Relaxed structures from a DFT study of these cases:
- C on O's site with added H near the interface of amorphous Al2O3 on bixbyite In2O3(001)
- C on O's site near the interface of amorphous Al2O3 on bixbyite In2O3(001)

They can include metastable forms and reference structures, such as a clean host or a free molecule. Learned potentials proposed many of the starting structures, and made any amorphous part.

A periodic cell (Al44CHIn48O137, charge +3), relaxed in r2SCAN:
231
Lattice="10.1571 0 0 0 10.1571 0 0 0 26.5713" pbc="T T T"
O 6.534 4.098 0.065
O 1.982 4.528 0.307
O 3.897 9.492 0.329
In 2.693 7.799 0.953
In 7.896 2.731 1.093
In 0.095 4.993 1.081
In 7.618 7.781 1.139
In 0.227 9.852 1.053
In 5.31 0.593 1.23
In 2.727 2.793 1.245
In 5.366 5.459 1.255
O 9.334 1.271 2.064
O 1.221 6.463 2.133
O 6.328 9.124 2.125
O 4.234 4.048 2.215
O 4.025 6.816 2.335
O 1.739 9.197 2.401
O 3.694 1.352 2.538
O 8.763 4.155 2.466
O 6.814 6.361 2.516
O 9.095 8.685 2.455
O 6.532 1.77 2.598
O 1.403 3.649 2.693
In 7.848 0.149 3.296
In 2.682 5.267 3.297
In 0.506 7.79 3.633
In 4.952 2.697 3.743
In 10.002 2.689 3.658
In 5.543 7.782 3.653
In 2.693 0.174 3.974
In 7.822 5.247 4.038
O 8.774 1.282 4.849
O 1.379 1.721 4.827
O 6.474 3.7 4.811
O 9.141 6.828 4.786
O 4.039 8.749 4.76
O 6.826 9.216 4.844
O 3.691 4.167 4.896
O 1.767 6.378 4.878
O 9.241 4.05 5.244
O 6.351 6.464 5.229
O 1.288 9.127 5.201
O 4.133 1.359 5.271
In 0.19 0.513 6.187
In 2.719 2.73 6.192
In 7.814 2.711 6.185
In 5.253 4.922 6.204
In 0.198 5.604 6.184
In 2.711 7.801 6.19
In 7.794 7.798 6.174
In 5.265 9.985 6.177
O 6.378 1.375 7.166
O 1.307 4.078 7.19
O 4.144 6.461 7.203
O 9.236 9.133 7.162
O 6.834 4.136 7.532
O 8.787 6.387 7.536
O 1.756 1.299 7.586
O 9.148 1.744 7.62
O 6.456 8.767 7.614
O 3.682 9.221 7.559
O 4.054 3.684 7.667
O 1.397 6.853 7.657
In 7.803 0.176 8.343
In 2.73 5.276 8.393
In 0.538 2.719 8.703
In 5.614 2.712 8.709
In 4.911 7.816 8.716
In 10.011 7.812 8.72
In 7.824 5.248 9.026
In 2.721 0.184 9.089
O 9.173 3.677 9.838
O 6.465 6.835 9.819
O 6.85 1.271 9.924
O 4.08 1.748 9.924
O 1.764 4.16 9.947
O 8.771 9.237 9.907
O 3.683 6.406 9.994
O 1.379 8.779 9.978
O 6.416 4.053 10.27
O 9.245 6.452 10.296
O 4.139 9.172 10.342
O 1.299 1.382 10.376
In 2.733 2.747 11.245
In 7.833 2.704 11.204
In 0.2 4.917 11.222
In 5.294 5.596 11.183
In 7.805 7.785 11.199
In 5.293 0.536 11.257
In 2.766 7.853 11.322
In 0.136 10.012 11.263
O 4.171 4.094 12.152
O 6.35 9.113 12.237
O 1.319 6.462 12.277
O 9.222 1.357 12.383
O 6.479 1.817 12.632
O 8.799 4.12 12.56
O 6.855 6.271 12.56
O 9.145 8.751 12.599
O 1.432 3.674 12.72
O 3.69 1.364 12.811
O 4.077 6.976 12.81
O 1.755 9.167 12.927
In 7.731 0.121 13.409
In 2.759 5.314 13.368
In 4.968 2.827 13.756
In 10.01 2.807 13.781
In 5.79 7.622 13.799
In 0.429 7.699 13.769
In 7.861 5.168 14.113
In 2.546 0.394 14.201
O 8.995 6.76 14.69
O 3.877 4.326 14.802
O 7.056 8.892 14.904
O 0.988 1.465 15.046
O 6.599 3.617 15.07
O 5.701 1.213 15.182
O 8.515 1.235 15.181
O 1.955 6.191 15.233
O 9.253 3.996 15.331
O 6.192 6.259 15.404
O 9.897 8.998 15.57
Al 8.367 8.04 15.707
Al 7.109 2.062 15.78
C 3.883 8.539 15.881
O 2.631 8.569 15.871
Al 9.933 0.523 15.959
Al 4.783 0.19 16.217
O 3.252 1.101 16.191
H 4.324 7.563 16.169
Al 3.019 4.83 16.27
Al 5.978 4.784 16.301
O 1.57 3.781 16.36
Al 10.148 4.63 16.685
Al 1.864 2.064 16.807
Al 1.642 7.081 16.802
O 4.595 4.031 17.125
O 0.093 6.306 17.232
O 7.463 4.9 17.37
O 0.484 1.068 17.502
O 7.183 2.067 17.538
O 8.188 7.884 17.458
O 2.852 6.021 17.639
O 5.665 9.798 17.605
O 1.247 8.392 18.022
O 9.704 3.815 18.274
Al 7.723 6.383 18.31
Al 7.926 3.461 18.416
O 2.391 2.747 18.456
Al 9.745 7.931 18.523
Al 4.119 3.187 18.59
Al 6.453 0.828 18.779
Al 5.638 8.367 18.821
O 3.94 8.061 18.901
O 6.181 6.669 19.063
Al 0.586 0.679 19.279
O 4.881 1.72 19.3
Al 1.016 3.567 19.363
Al 3.19 6.151 19.45
Al 2.397 8.696 19.369
O 9.546 9.499 19.532
O 8.913 6.753 19.604
O 2.277 0.242 19.732
O 6.803 3.919 19.665
O 4.21 4.551 19.684
O 6.62 9.442 19.784
O 7.657 1.466 19.998
O 0.231 2.18 20.178
O 1.785 4.906 20.175
O 1.968 7.3 20.313
Al 5.888 5.384 20.505
Al 8.143 9.837 20.735
Al 3.899 0.981 20.772
Al 6.496 2.618 20.943
O 4.353 6.428 21.05
Al 3.714 4.134 21.44
Al 8.561 6.75 21.372
O 3.071 2.44 21.486
Al 9.287 2.289 21.635
O 5.522 1.272 21.708
O 7.215 5.715 21.667
Al 1.617 6.138 21.695
O 3.697 9.52 21.73
O 5.44 3.984 21.773
O 7.891 8.365 21.83
O 9.149 0.545 22.011
O 7.78 3.019 22.069
O 10.031 6.082 22.095
Al 3.997 7.747 22.195
O 0.168 3.393 22.545
O 2.513 4.677 22.604
Al 1.835 2.849 22.845
O 1.473 0.98 22.932
O 2.419 7.335 22.858
Al 6.911 4.281 23.084
Al 2.918 0.009 23.197
Al 10.154 0.076 23.411
Al 6.929 8.312 23.385
Al 5.721 1.212 23.471
Al 9.96 4.929 23.494
O 5.203 7.786 23.49
O 0.114 8.568 23.938
O 6.903 10.057 23.966
O 4.093 0.952 24.089
O 6.152 2.772 24.122
O 6.111 5.449 24.144
O 8.399 4.68 24.169
O 7.948 7.377 24.442
O 1.695 3.179 24.607
O 0.894 5.859 24.582
Al 1.762 7.715 24.555
O 2.505 9.36 24.647
O 9.502 1.084 24.767
Al 4.83 6.391 24.905
Al 2.356 4.899 25.22
O 4.128 4.609 25.306
Al 7.464 5.788 25.3
Al 7.932 0.39 25.371
Al 9.441 7.794 25.4
O 3.138 6.826 25.464
Al 0.495 2.27 25.579
Al 5.293 3.293 25.572
Al 3.243 0.493 25.745
O 6.021 6.768 26.289
O 0.883 8.091 26.314
O 8.611 9.181 26.295
O 4.242 2.03 26.416
O 1.614 1.185 26.517
O 6.942 1.237 26.483
O 9.613 3.269 26.53
O 8.8 6.36 26.543

A periodic cell (Al44CHIn48O137, charge +3), relaxed in r2SCAN:
231
Lattice="10.1571 0 0 0 10.1571 0 0 0 26.5713" pbc="T T T"
O 6.542 4.11 0.061
O 1.981 4.534 0.322
O 3.894 9.488 0.334
In 2.685 7.8 0.962
In 7.893 2.736 1.095
In 0.089 4.994 1.087
In 7.612 7.776 1.145
In 0.219 9.851 1.06
In 5.304 0.593 1.234
In 5.351 5.459 1.248
In 2.72 2.792 1.252
O 9.323 1.273 2.063
O 1.21 6.466 2.133
O 6.321 9.123 2.121
O 4.229 4.045 2.214
O 4.015 6.811 2.333
O 1.729 9.195 2.401
O 3.686 1.349 2.537
O 8.755 4.157 2.467
O 6.801 6.358 2.511
O 9.085 8.686 2.459
O 6.524 1.773 2.597
O 1.39 3.648 2.695
In 7.836 0.15 3.297
In 2.67 5.265 3.295
In 0.491 7.786 3.634
In 5.529 7.781 3.648
In 4.94 2.695 3.743
In 9.988 2.689 3.662
In 2.678 0.173 3.972
In 7.805 5.244 4.037
O 4.019 8.749 4.742
O 8.757 1.284 4.85
O 1.362 1.716 4.821
O 6.46 3.697 4.812
O 9.122 6.826 4.784
O 6.807 9.217 4.836
O 3.673 4.16 4.889
O 1.744 6.371 4.869
O 9.222 4.048 5.245
O 6.337 6.46 5.219
O 1.266 9.126 5.194
O 4.117 1.358 5.265
In 0.169 0.509 6.186
In 2.702 2.724 6.185
In 7.796 2.712 6.191
In 5.237 4.918 6.196
In 0.174 5.604 6.181
In 2.686 7.798 6.176
In 7.772 7.798 6.166
In 5.245 9.984 6.167
O 6.354 1.376 7.166
O 1.28 4.068 7.186
O 4.119 6.46 7.155
O 9.205 9.133 7.153
O 6.814 4.14 7.538
O 8.751 6.379 7.536
O 3.661 9.218 7.528
O 1.733 1.302 7.573
O 9.127 1.741 7.623
O 1.357 6.844 7.636
O 6.432 8.765 7.598
O 4.035 3.678 7.657
In 7.771 0.175 8.339
In 2.701 5.266 8.356
In 0.512 2.721 8.703
In 5.6 2.724 8.713
In 4.889 7.804 8.684
In 9.956 7.798 8.711
In 7.793 5.259 9.042
In 2.706 0.18 9.059
O 9.151 3.681 9.843
O 6.442 6.848 9.821
O 6.838 1.29 9.928
O 4.07 1.741 9.906
O 3.662 6.381 9.9
O 1.333 8.772 9.901
O 8.707 9.221 9.899
O 1.742 4.178 9.966
O 1.284 1.386 10.348
O 6.394 4.072 10.288
O 9.202 6.464 10.328
O 4.107 9.17 10.301
In 5.285 0.524 11.244
In 2.728 2.74 11.215
In 7.814 2.717 11.22
In 0.162 4.924 11.234
In 5.278 5.633 11.196
In 2.715 7.809 11.21
In 0.083 10.023 11.195
In 7.721 7.793 11.259
O 4.197 4.046 12.167
O 6.267 9.126 12.275
O 9.229 1.365 12.39
O 1.274 6.439 12.361
O 8.789 4.133 12.575
O 4.043 6.86 12.569
O 9.101 8.788 12.57
O 6.492 1.825 12.656
O 1.441 3.641 12.737
O 6.763 6.349 12.652
O 1.682 9.214 12.69
O 3.723 1.422 12.778
In 2.794 5.279 13.253
In 7.697 0.106 13.415
In 0.43 7.842 13.731
In 10.002 2.788 13.79
In 5.008 2.865 13.776
In 2.543 0.334 13.983
In 5.534 7.661 13.979
In 7.88 5.254 14.099
O 9.115 6.779 14.672
O 3.867 4.577 14.843
O 7.1 8.905 14.9
O 1.2 1.442 15.14
O 6.619 3.638 15.088
O 5.654 1.258 15.224
O 8.591 1.3 15.178
O 9.291 3.997 15.32
O 2.412 7.439 15.286
C 3.73 8.059 15.382
O 6.409 6.295 15.49
O 9.926 9.053 15.547
O 3.495 9.489 15.559
Al 8.395 8.038 15.677
Al 7.124 2.057 15.776
Al 10.007 0.561 15.964
O 1.646 3.874 16.318
Al 4.645 0.432 16.383
Al 6.126 4.827 16.357
H 4.133 7.738 16.352
Al 3.223 4.701 16.46
Al 0.01 4.599 16.686
O 3.563 1.694 16.899
Al 1.872 2.162 16.908
Al 1.693 7.149 16.936
O 0.221 6.272 17.044
O 4.742 4.083 17.19
O 7.589 4.903 17.415
O 0.495 1.12 17.538
O 7.21 2.054 17.542
O 8.295 7.907 17.453
O 2.887 6.016 17.628
O 5.621 9.804 17.594
O 1.262 8.444 18.065
O 9.731 3.837 18.295
Al 7.787 6.419 18.314
Al 7.958 3.44 18.445
Al 4.075 3.018 18.499
O 2.272 2.906 18.562
Al 9.726 8.104 18.599
Al 6.467 0.804 18.775
Al 5.635 8.363 18.781
O 3.941 8.055 18.924
O 6.209 6.668 19.013
Al 0.619 0.776 19.327
O 4.929 1.705 19.386
Al 2.434 8.739 19.438
Al 0.959 3.659 19.465
Al 3.207 6.131 19.484
O 4.187 4.474 19.648
O 8.974 6.819 19.607
O 9.573 9.6 19.587
O 6.83 3.906 19.672
O 6.67 9.407 19.737
O 2.297 0.294 19.754
O 7.648 1.45 20.011
O 0.198 2.241 20.246
O 1.772 4.982 20.233
O 1.989 7.337 20.351
Al 5.896 5.346 20.466
Al 3.938 0.985 20.823
Al 8.127 9.877 20.768
Al 6.485 2.6 20.94
O 4.361 6.395 21.031
Al 3.718 4.118 21.419
Al 8.562 6.771 21.38
O 3.086 2.425 21.529
O 7.216 5.727 21.63
Al 9.287 2.304 21.716
Al 1.62 6.156 21.729
O 3.692 9.505 21.729
O 5.553 1.24 21.752
O 5.446 3.973 21.762
O 7.889 8.384 21.84
O 9.134 0.56 22.059
O 7.768 3.024 22.076
O 10.026 6.095 22.113
Al 4.006 7.727 22.185
O 0.179 3.404 22.608
O 2.537 4.669 22.616
O 1.474 0.976 22.944
Al 1.859 2.856 22.88
O 2.437 7.333 22.881
Al 6.892 4.283 23.08
Al 2.916 10.151 23.207
Al 0.004 0.071 23.437
Al 6.929 8.317 23.397
Al 5.727 1.206 23.508
Al 9.946 4.947 23.515
O 5.204 7.792 23.483
O 0.112 8.557 23.944
O 6.908 10.053 23.994
O 4.095 0.932 24.102
O 6.141 2.779 24.131
O 6.098 5.46 24.13
O 8.381 4.684 24.17
O 7.946 7.372 24.444
O 1.732 3.163 24.64
O 0.899 5.853 24.591
Al 1.76 7.713 24.575
O 2.489 9.363 24.663
O 9.511 1.08 24.791
Al 4.825 6.397 24.91
Al 2.364 4.896 25.235
O 4.138 4.619 25.341
Al 7.449 5.783 25.306
Al 7.938 0.389 25.39
Al 9.435 7.788 25.409
O 3.137 6.828 25.474
Al 0.504 2.271 25.595
Al 5.293 3.293 25.588
Al 3.238 0.492 25.756
O 6.018 6.771 26.286
O 0.876 8.084 26.319
O 8.609 9.176 26.305
O 4.24 2.029 26.422
O 1.613 1.181 26.537
O 6.938 1.245 26.486
O 9.613 3.275 26.529
O 8.793 6.357 26.545

A periodic cell (Al44CHIn48O137, charge -1), relaxed in r2SCAN:
231
Lattice="10.1571 0 0 0 10.1571 0 0 0 26.5713" pbc="T T T"
O 6.563 4.011 0.128
O 1.952 4.518 0.184
O 3.87 9.411 0.331
In 2.648 7.713 0.912
In 0.094 4.935 1.02
In 7.88 2.664 1.14
In 7.585 7.706 1.134
In 0.203 9.785 1.067
In 2.71 2.797 1.176
In 5.29 5.39 1.171
In 5.265 0.531 1.252
O 9.309 1.205 2.095
O 1.183 6.404 2.12
O 6.302 9.065 2.124
O 4.197 4.001 2.219
O 3.985 6.757 2.294
O 1.715 9.123 2.401
O 3.646 1.319 2.525
O 8.758 4.12 2.473
O 6.752 6.288 2.491
O 9.061 8.62 2.46
O 6.493 1.706 2.627
O 1.374 3.609 2.636
In 7.822 0.094 3.319
In 2.647 5.218 3.294
In 0.48 7.732 3.638
In 5.502 7.722 3.641
In 4.907 2.658 3.749
In 9.983 2.662 3.665
In 2.655 0.136 3.967
In 7.784 5.207 4.032
O 3.999 8.705 4.728
O 1.35 1.694 4.815
O 6.439 3.663 4.813
O 9.099 6.791 4.785
O 6.782 9.168 4.837
O 8.741 1.257 4.856
O 3.652 4.125 4.891
O 1.729 6.338 4.861
O 9.208 4.019 5.244
O 6.318 6.423 5.215
O 1.246 9.098 5.192
O 4.093 1.317 5.261
In 0.155 0.488 6.212
In 2.688 2.695 6.216
In 7.778 2.688 6.219
In 5.221 4.888 6.226
In 0.153 5.573 6.21
In 2.671 7.768 6.199
In 7.752 7.767 6.196
In 5.23 9.955 6.189
O 6.336 1.358 7.167
O 1.271 4.041 7.193
O 4.103 6.438 7.17
O 9.179 9.114 7.152
O 6.808 4.126 7.548
O 8.731 6.354 7.536
O 3.643 9.203 7.516
O 1.72 1.277 7.561
O 9.121 1.727 7.63
O 1.335 6.808 7.622
O 6.411 8.748 7.605
O 4.032 3.662 7.656
In 7.75 0.169 8.392
In 2.689 5.244 8.421
In 4.864 7.796 8.739
In 9.951 7.783 8.746
In 0.504 2.705 8.757
In 5.59 2.719 8.777
In 2.694 0.174 9.088
In 7.774 5.256 9.093
O 6.425 6.84 9.817
O 1.342 8.763 9.837
O 6.819 1.308 9.936
O 4.03 1.748 9.896
O 9.129 3.673 9.866
O 3.643 6.391 9.931
O 8.726 9.219 9.906
O 1.718 4.14 9.974
O 1.268 1.377 10.328
O 6.383 4.085 10.307
O 9.202 6.44 10.315
O 4.101 9.168 10.294
In 5.209 0.558 11.318
In 2.699 2.71 11.328
In 7.814 2.742 11.296
In 0.146 4.888 11.312
In 5.272 5.647 11.301
In 2.689 7.824 11.274
In 7.719 7.807 11.279
In 0.12 10.01 11.261
O 4.158 4.062 12.159
O 6.31 9.181 12.209
O 1.236 6.442 12.323
O 9.238 1.4 12.382
O 6.457 1.845 12.639
O 6.822 6.399 12.609
O 4.038 6.887 12.644
O 9.108 8.771 12.596
O 1.647 9.204 12.58
O 8.787 4.135 12.671
O 3.651 1.364 12.776
O 1.381 3.662 12.76
In 7.733 0.168 13.393
In 2.749 5.308 13.381
In 4.956 2.797 13.835
In 0.382 7.746 13.778
In 10.061 2.75 13.991
In 5.468 7.877 14.02
In 2.605 0.021 14.16
In 7.889 5.349 14.164
O 3.839 4.298 14.817
O 7.122 9.03 14.839
O 8.956 6.983 14.924
O 6.757 3.617 15.087
O 8.77 1.213 15.206
O 5.784 1.335 15.227
O 1.262 1.449 15.188
O 6.136 6.187 15.238
O 2.087 6.318 15.234
C 4.074 9.076 15.228
O 9.397 4.195 15.393
O 0.993 8.918 15.414
H 3.472 8.308 15.718
Al 7.288 2.039 15.793
Al 8.046 8.128 15.952
Al 0.03 0.204 16.13
Al 6.035 4.786 16.245
Al 4.715 0.408 16.27
Al 3.106 5.018 16.295
O 1.651 3.969 16.504
Al 1.675 7.386 16.645
Al 0.091 4.837 16.787
O 3.628 1.689 16.921
Al 1.925 2.205 16.878
O 9.122 9.127 16.982
O 4.648 4.234 17.161
O 0.16 6.566 17.279
O 7.04 7.663 17.33
O 7.489 4.923 17.374
O 0.627 1.13 17.581
O 7.381 2.119 17.567
O 3.003 6.3 17.579
O 5.721 10.056 17.587
O 1.446 8.615 17.973
Al 4.086 3.085 18.43
Al 8.027 3.55 18.416
O 9.781 4.034 18.417
Al 7.466 6.356 18.38
Al 9.855 8.166 18.369
Al 5.882 8.477 18.462
O 2.315 2.885 18.646
Al 6.597 0.889 18.759
O 4.205 8.223 18.948
O 5.943 6.487 19.218
Al 0.753 0.751 19.322
Al 3.811 6.381 19.253
Al 2.594 8.766 19.28
O 5.054 1.848 19.442
O 8.763 6.994 19.439
Al 1.032 3.642 19.556
O 6.869 9.408 19.598
O 6.935 3.92 19.716
O 4.19 4.519 19.654
O 9.769 9.533 19.673
O 2.45 0.29 19.785
O 7.727 1.447 20.087
O 2.167 7.28 20.106
O 0.234 2.195 20.249
Al 5.878 5.243 20.556
O 1.801 4.75 20.698
Al 8.237 9.854 20.692
Al 3.947 1.018 20.78
Al 6.46 2.563 20.91
O 4.346 6.316 21.166
Al 8.471 6.819 21.238
Al 1.532 6.356 21.445
O 3.081 2.416 21.546
Al 3.599 4.217 21.453
Al 9.27 2.275 21.663
O 7.219 5.715 21.68
O 5.551 1.194 21.761
O 5.42 3.921 21.772
O 7.855 8.397 21.822
O 3.738 9.469 21.772
O 9.976 6.176 21.951
O 9.135 0.539 22.082
O 7.753 2.986 22.099
Al 3.998 7.705 22.188
O 0.203 3.38 22.603
O 2.354 7.303 22.751
Al 1.902 2.795 22.928
O 1.474 0.918 22.956
Al 6.882 4.242 23.058
O 2.831 4.438 23.096
Al 2.928 10.124 23.189
Al 10.154 0.037 23.422
Al 9.936 4.976 23.36
Al 6.913 8.298 23.361
Al 5.71 1.174 23.498
O 5.196 7.739 23.509
O 0.099 8.521 23.937
O 6.873 10.009 24.015
O 4.088 0.886 24.133
O 8.403 4.694 24.116
O 6.147 2.721 24.17
O 6.086 5.382 24.157
O 7.929 7.366 24.432
O 0.876 5.827 24.488
Al 1.739 7.626 24.482
O 2.494 9.279 24.624
O 1.704 2.98 24.705
O 9.482 0.996 24.813
Al 4.84 6.369 24.901
Al 2.422 4.759 25.012
Al 7.475 5.774 25.247
Al 7.908 0.321 25.399
O 3.137 6.771 25.35
Al 9.436 7.746 25.388
Al 0.458 2.169 25.617
Al 5.327 3.225 25.634
O 4.211 4.601 25.586
Al 3.211 0.41 25.742
O 6.043 6.744 26.278
O 0.87 8.021 26.302
O 8.6 9.113 26.317
O 4.233 1.955 26.436
O 6.928 1.16 26.529
O 8.794 6.308 26.517
O 1.581 1.077 26.566
O 9.582 3.175 26.561

A periodic cell (Al44CHIn48O137, net moment 1 μB), relaxed in r2SCAN:
231
Lattice="10.1571 0 0 0 10.1571 0 0 0 26.5713" pbc="T T T"
O 6.58 4.024 0.129
O 1.969 4.537 0.203
O 3.881 9.419 0.334
In 2.657 7.727 0.929
In 0.104 4.946 1.033
In 7.89 2.675 1.149
In 7.6 7.719 1.143
In 0.213 9.8 1.077
In 2.72 2.807 1.187
In 5.307 5.399 1.183
In 5.274 0.539 1.26
O 9.317 1.218 2.101
O 1.192 6.42 2.128
O 6.313 9.076 2.129
O 4.209 4.01 2.225
O 3.997 6.766 2.301
O 1.724 9.136 2.408
O 3.654 1.329 2.53
O 8.767 4.133 2.479
O 6.764 6.301 2.499
O 9.072 8.634 2.465
O 6.502 1.717 2.63
O 1.383 3.621 2.644
In 7.83 0.106 3.325
In 2.657 5.23 3.299
In 0.487 7.745 3.645
In 5.511 7.733 3.646
In 9.991 2.675 3.671
In 4.916 2.667 3.755
In 2.662 0.148 3.974
In 7.791 5.218 4.038
O 4.007 8.716 4.735
O 1.356 1.706 4.822
O 6.445 3.674 4.818
O 9.106 6.803 4.791
O 6.789 9.18 4.843
O 8.748 1.268 4.862
O 3.659 4.137 4.898
O 1.738 6.349 4.868
O 6.323 6.434 5.222
O 1.254 9.11 5.199
O 4.098 1.329 5.267
O 9.214 4.03 5.252
In 0.162 0.501 6.213
In 2.693 2.707 6.218
In 7.784 2.699 6.218
In 5.226 4.899 6.228
In 0.161 5.585 6.21
In 2.679 7.78 6.2
In 7.757 7.778 6.196
In 5.235 9.964 6.19
O 6.339 1.368 7.169
O 1.277 4.055 7.2
O 4.109 6.447 7.183
O 9.185 9.126 7.154
O 8.739 6.368 7.544
O 3.648 9.214 7.526
O 1.724 1.291 7.572
O 9.124 1.74 7.636
O 6.81 4.133 7.553
O 1.344 6.822 7.628
O 6.418 8.755 7.613
O 4.032 3.671 7.666
In 7.756 0.179 8.383
In 2.693 5.259 8.421
In 4.868 7.808 8.738
In 9.963 7.801 8.737
In 0.505 2.722 8.754
In 5.587 2.721 8.769
In 2.696 0.185 9.091
In 7.781 5.262 9.085
O 6.426 6.842 9.827
O 6.812 1.307 9.933
O 4.029 1.761 9.925
O 9.133 3.691 9.873
O 3.642 6.406 9.949
O 1.346 8.774 9.853
O 8.736 9.236 9.905
O 1.72 4.164 9.98
O 1.267 1.397 10.338
O 6.38 4.09 10.307
O 9.21 6.459 10.32
O 4.107 9.177 10.301
In 7.734 7.82 11.249
In 5.208 0.558 11.315
In 2.688 2.728 11.329
In 7.805 2.742 11.274
In 0.156 4.922 11.307
In 5.261 5.639 11.278
In 2.697 7.848 11.293
In 0.133 10.023 11.263
O 4.151 4.072 12.176
O 6.311 9.171 12.207
O 9.218 1.41 12.376
O 1.238 6.472 12.383
O 6.441 1.844 12.622
O 6.826 6.406 12.617
O 9.1 8.789 12.586
O 1.698 9.247 12.594
O 8.766 4.158 12.655
O 4.041 6.883 12.663
O 3.616 1.373 12.833
O 1.374 3.7 12.754
In 7.72 0.167 13.392
In 2.744 5.316 13.406
In 4.945 2.797 13.824
In 0.378 7.82 13.792
In 9.995 2.8 13.932
In 5.594 7.766 13.934
In 2.444 0.22 14.235
In 7.901 5.347 14.177
O 3.838 4.291 14.832
O 7.099 9.003 14.844
O 8.977 6.989 14.934
H 3.259 8.17 14.988
C 4.026 8.946 15
O 6.725 3.581 15.081
O 8.681 1.203 15.2
O 5.76 1.27 15.165
O 1.108 1.621 15.169
O 0.895 9.201 15.247
O 6.156 6.14 15.27
O 2.183 6.359 15.342
O 9.355 4.199 15.389
Al 7.22 2.008 15.78
Al 8.049 8.118 15.953
Al 4.679 0.307 16.128
Al 10.074 0.29 16.108
Al 6.055 4.732 16.27
Al 3.132 4.94 16.328
O 3.396 1.401 16.537
O 1.625 3.982 16.523
Al 1.876 2.198 16.832
Al 0.031 4.774 16.809
Al 1.752 7.136 16.884
O 9.123 9.116 16.973
O 4.663 4.111 17.174
O 0.148 6.489 17.329
O 7.051 7.632 17.331
O 7.498 4.879 17.404
O 7.305 2.099 17.548
O 5.635 9.996 17.511
O 0.579 1.147 17.583
O 3.047 6.153 17.704
O 1.466 8.544 17.944
O 9.77 3.962 18.429
Al 7.475 6.328 18.394
Al 9.838 8.173 18.359
Al 5.874 8.441 18.444
Al 8.008 3.478 18.453
O 2.384 2.86 18.598
Al 4.127 3.206 18.599
Al 6.517 0.87 18.709
O 4.192 8.211 18.925
O 5.946 6.482 19.227
Al 0.732 0.751 19.317
Al 2.589 8.768 19.285
O 4.993 1.813 19.396
Al 3.841 6.407 19.356
O 8.765 7.001 19.44
Al 1.075 3.621 19.54
O 6.838 9.421 19.553
O 6.897 3.911 19.723
O 4.217 4.558 19.744
O 9.76 9.531 19.65
O 2.427 0.285 19.774
O 7.696 1.458 20.02
O 2.19 7.282 20.124
O 0.27 2.195 20.262
Al 5.912 5.267 20.611
O 1.821 4.748 20.681
Al 8.216 9.876 20.664
Al 3.94 1.008 20.786
Al 6.503 2.563 20.934
O 4.397 6.368 21.203
Al 8.497 6.841 21.247
Al 3.634 4.207 21.52
Al 1.551 6.347 21.463
O 3.097 2.422 21.553
O 5.565 1.207 21.747
Al 9.332 2.294 21.699
O 7.265 5.719 21.687
O 5.452 3.928 21.809
O 7.844 8.419 21.801
O 3.735 9.493 21.774
O 9.996 6.19 21.959
O 9.142 0.55 22.054
O 7.795 2.988 22.098
Al 4.01 7.736 22.232
O 0.234 3.409 22.619
O 2.366 7.311 22.761
O 1.468 0.939 22.956
Al 1.918 2.807 22.957
Al 6.91 4.227 23.096
O 2.842 4.453 23.109
Al 2.923 10.149 23.196
Al 10.147 0.047 23.417
Al 9.947 4.999 23.381
Al 6.929 8.314 23.368
Al 5.717 1.182 23.497
O 5.213 7.767 23.535
O 0.11 8.537 23.935
O 6.889 10.027 24.01
O 4.09 0.914 24.124
O 8.419 4.694 24.134
O 6.166 2.728 24.172
O 6.106 5.399 24.154
O 7.951 7.374 24.424
O 0.89 5.843 24.5
Al 1.751 7.639 24.497
O 2.513 9.29 24.623
O 1.721 2.996 24.724
O 9.484 1.02 24.799
Al 4.858 6.373 24.916
Al 2.439 4.786 25.043
Al 7.488 5.788 25.261
O 3.15 6.77 25.35
Al 7.916 0.341 25.403
Al 9.448 7.764 25.394
Al 0.467 2.18 25.625
Al 5.343 3.225 25.647
O 4.231 4.605 25.587
Al 3.221 0.422 25.751
O 6.061 6.752 26.284
O 0.888 8.034 26.298
O 8.612 9.132 26.317
O 4.24 1.96 26.439
O 6.929 1.18 26.526
O 8.808 6.326 26.521
O 1.587 1.082 26.566
O 9.595 3.188 26.569
